{"formula": "cobalt monoboride (CoB)", "sg": "P6₃/mmc", "case": "constrained to the IrB lattice", "xc": "GGA-PBEsol", "electronic density of states near the Fermi level (within about 0.2 eV) [states/eV per atom]": 0.332, "⟨v_F⟩ [10⁵ m/s]": 3.396, "maximum local spin moment [Bohr magnetons]": 0.000, "direction-averaged Drude plasma frequency [eV]": 3.456, "in-plane Drude plasma frequency [eV]": 3.335, "ħω_p,c [eV]": 3.687}